{"compound": "orthorhombic titanium monosilicide (TiSi)", "space_group": "Pnma, orthorhombic", "system": "freestanding 0.73-nm-thick (010)-oriented thin film, 4-layer slab at 300 K, current in the [001] direction", "method": "r²SCAN", "remark": "not checked against measurements; very sensitive to the Fermi level", "ratio to the bulk's ballistic conductance per area": 1.08, "ratio to the bulk's conductivity (at the same constant relaxation time)": 0.614}